Calculated properties

[DFT (r2SCAN)] HfN (Fm-3m), Ar migration by the interstitial mechanism, at rest Ar takes a site of N and pushes that atom out, at the highest saddle for diffusion in three dimensions, Ar next to 4 N and 6 Hf, host N displaced off the lattice sites: Ar LVM energy (lowest of 3 modes, fixed host) = 35 meV, ħω_2 of Ar in the frozen host (ω_1 ≤ ω_2 ≤ ω_3) = 37 meV, highest Ar vibrational frequency ħω in the rigid-lattice approximation = 42 meV
[DFT (r2SCAN)] tantalum(III) nitride (P-62m), migration of the Ar interstitial, on the way Ar takes a site of N and pushes that atom out, at the highest saddle for diffusion along [001], Ar next to 4 Ta and 2 N, host Ta/N displaced off the lattice sites: Ar LVM energy (lowest of 3 modes, fixed host) = 23 meV, ħω_2 of Ar in the frozen host (ω_1 ≤ ω_2 ≤ ω_3) = 25 meV, highest Ar vibrational frequency ħω in the rigid-lattice approximation = 61 meV
[DFT (r2SCAN)] Mo3Al (Pm-3n), Ar trapped at a vacancy of Mo, Ar next to 6 Mo and 4 Al: Ar LVM energy (lowest of 3 modes, fixed host) = 17 meV, ħω_2 of Ar in the frozen host (ω_1 ≤ ω_2 ≤ ω_3) = 24 meV, highest Ar vibrational frequency ħω in the rigid-lattice approximation = 28 meV